DFT results

At the r²SCAN level, the neutral potassium vacancy in K₂AgVCl₆ in P3̄m1 (30-atom simulation cell, with respect to the elemental phases) (remark: doubtful: the reference from which the result counts may be unsound) shows an E_f of 3.63 eV.
At the GGA-PBEsol level, the neutral calcium vacancy (3-fold site) in SrCa₂Cu₂ in Cc (30-atom simulation cell, with respect to the elemental phases) shows an E_f of 1.38 eV.
According to r2SCAN+rVV10, the neutral arsenic vacancy in YNbAsO in P4/nmm (32-atom simulation cell, with respect to the elemental phases) has an E_f of 3.25 eV.
According to r2SCAN+rVV10, the neutral sulfur vacancy (next to 2 Hf and 1 Ti) in HfTiS₄ in P2₁/m (36-atom simulation cell, with respect to the elemental phases) (remark: doubtful: it includes the strain energy of another functional's geometry) has an E_f of 3.02 eV.
At the HSE level, the neutral sulfur vacancy (site 4 of 4) in SnGeSSe in Pm (32-atom simulation cell, with respect to the elemental phases) (remark: doubtful: it includes the strain energy of another functional's geometry) shows an E_f of 1.48 eV.
According to r²SCAN, a neutral Mn-on-Ta antisite in TaVMn2Ir2Al2 in P-4m2 (32-atom cell, from the pure elements) (remark: doubtful: the run may have ended in a false, metastable or unconverged electronic or spin state) has an E_f of 1.75 eV.
At the r2SCAN+rVV10 level, neutral antisite indium on the tin sublattice in AgInSn in P2/m (24-atom simulation cell, with respect to the elemental phases) shows an E_f of -0.23 eV.
According to WC, a neutral tellurium self-interstitial in AgAl₂Te₄ in P4̄2m (28-atom simulation cell, with respect to the elemental phases) (remark: doubtful: it includes the strain energy of another functional's geometry) has an E_f of 0.61 eV.
At the MS1 level, the neutral palladium vacancy (site 2 of 2) in Ti₅Pd₃ in P4/mmm (32-atom supercell, Ti-rich conditions) (remark: doubtful: it includes the strain energy of another functional's geometry) shows an E_f of 1.31 eV.
According to r²SCAN, a neutral Ca vacancy (16-fold site) in Ca3Pt7Cu2 in C2/m (36-atom cell, from the pure elements) has an E_f of 3.26 eV.
According to SevenNet-0 (machine-learned potential), the neutral zinc vacancy (next to 4 S) in Mg₂Zn₄S₅Te in P3 (36-atom simulation cell, with respect to the elemental phases) has an E_f of 2.54 eV.
According to PBEsol+D3(BJ), a neutral O vacancy in stishovite (SiO2) in P42/mnm (24-atom cell, O-rich) (remark: doubtful: it includes the strain energy of another functional's geometry) has an E_f of 6.71 eV.
According to DFT-LDA, the neutral sulfur vacancy (site 1 of 2) in Hf₃S₄Se₂ in P31m (27-atom simulation cell, with respect to the elemental phases) (remark: doubtful: it includes the strain energy of another functional's geometry) has an E_f of 3.77 eV.
At the DFT-LDA level, a neutral Hg vacancy in HgP2 in P-3m1 (27-atom cell, P-rich) (remark: doubtful: it includes the strain energy of another functional's geometry) shows an E_f of 0.68 eV.
At the MACE-MPA-0 (machine-learned potential) level, the neutral carbon vacancy (next to 6 Nb) in HfNbCN in P3m1 (32-atom simulation cell, with respect to the elemental phases) shows an E_f of 0.15 eV.
At the GAM level, neutral antisite niobium on the hafnium sublattice (next to 2 C and 4 N) in Hf₂Nb₂CN₃ in P4/mmm (32-atom simulation cell, with respect to the elemental phases) (remark: doubtful: it includes the strain energy of another functional's geometry) shows an E_f of 1.02 eV.
According to r²SCAN, the neutral vanadium vacancy (site 1 of 2) in Nb₃WV₂C₆ in Pm (24-atom simulation cell, with respect to the elemental phases) has an E_f of 4.42 eV.
According to HSE, neutral antisite germanium on the aluminum sublattice (11-fold site) in PdAl₆Ge₂ in P31m (27-atom simulation cell, with respect to the elemental phases) (remark: doubtful: it includes the strain energy of another functional's geometry) has an E_f of 0.60 eV.
According to HSE06+D3(BJ), a neutral S vacancy (next to 2 Ta and 1 W) in TaWS4 in Pmmn (24-atom cell, from the pure elements) (remark: doubtful: it includes the strain energy of another functional's geometry) has an E_f of 3.72 eV.
According to DFT-LDA, the neutral tellurium vacancy in CdInGaSe₂Te₂ in C2 (35-atom simulation cell, with respect to the elemental phases) (remark: doubtful: it includes the strain energy of another functional's geometry) has an E_f of 2.24 eV.
At the MACE-MPA-0 (machine-learned potential) level, the neutral gallium vacancy in Y₄Ga₂O in I4/mmm (35-atom simulation cell, with respect to the elemental phases) shows an E_f of 2.32 eV.
At the PET-OMat-S (machine-learned potential) level, the neutral chromium vacancy in Zr₃Cr₂N₅ in C2/m (30-atom simulation cell, with respect to the elemental phases) shows an E_f of -0.03 eV.
According to rVV10, neutral antisite sulfur on the molybdenum sublattice (site 1 of 4) in Mo₄SSe₅Te₂ in P1 (24-atom simulation cell, with respect to the elemental phases) (remark: doubtful: it relaxed to a cell whose proportions differ from the given one's by over 8%) has an E_f of 4.13 eV.
According to PET-OMat-S (machine-learned potential), a neutral selenium self-interstitial in CaLa₃Se₄ in Cmmm (32-atom simulation cell, with respect to the elemental phases) has an E_f of 0.82 eV.
According to HSE, neutral antisite magnesium on the rhodium sublattice in Mg₄RhPd₂Au in R3̄m (32-atom simulation cell, with respect to the elemental phases) (remark: doubtful: it includes the strain energy of another functional's geometry) has an E_f of 1.46 eV.
According to GGA-PBEsol, the neutral copper vacancy in K₂CuP in Cmcm (32-atom simulation cell, with respect to the elemental phases) (remark: doubtful) has an E_f of 1.34 eV.
At the GGA-PBEsol level, a neutral interstitial hydrogen atom in Co₃PdN in Pm3̄m (35-atom simulation cell, with respect to the elemental phases) shows an E_f of -0.15 eV.
At the r²SCAN level, a neutral interstitial carbon atom in ullmannite-type PdSbSe (24-atom simulation cell, with respect to the elemental phases) shows an E_f of 4.18 eV.
According to HSE, the neutral antimony vacancy (site 2 of 3) in GaAl₅As₃Sb₃ in Pm (24-atom simulation cell, with respect to the elemental phases) (remark: doubtful: it includes the strain energy of another functional's geometry) has an E_f of 3.51 eV.
According to OFR2, a neutral interstitial hydrogen atom in Ag₉Cu₃Sn₄ in Pm (32-atom simulation cell, with respect to the elemental phases) (remark: doubtful: it includes the strain energy of another functional's geometry) has an E_f of 0.58 eV.
At the HSE level, the neutral selenium vacancy (next to 3 Cd and 1 Hg) in Cd₄HgS₂Se₃ in Cm (30-atom simulation cell, with respect to the elemental phases) (remark: doubtful: it includes the strain energy of another functional's geometry) shows an E_f of 2.33 eV.
At the r2SCAN+D3(BJ)-ATM level, the neutral zirconium vacancy (site 2 of 2) in Zr₃TiN₄ in P1̄ (32-atom simulation cell, with respect to the elemental phases) shows an E_f of 2.57 eV.